First-principles data

- Cs5AuP2 [R-3m]: DFT-r2SCAN E$_{f}$ -0.5 eV atom⁻¹